Simulation summary

## GeSnO$_{4}$ (space group Pmmm)
DFT (PBEsol) results
bulk modulus: 204 GPa